Q: What does HSE06 ΔSCF on r2SCAN+rVV10 geometries give for an N atom (in C2CoNO3; bonded to O and Co) of the adsorbed product of the step Co(CO)3(NO) → Co(CO)2(NO)* + CO on β-Si₃N₄(0001) (6.0 NH₂/nm², 6.0 NH/nm²) (coverage 0.67 per nm²) (remark: its lab check passed, but had no case like this; the product may have lower forms; less sure, as electrons probably drifted into a level that the hole pulls down)?
A: The N 1s binding energy (referenced to the vacuum level of the adsorbate-free surface, calibrated to one measured line) is 405.42 eV and the XPS chemical shift of N 1s from the substrate component is 4.99 eV.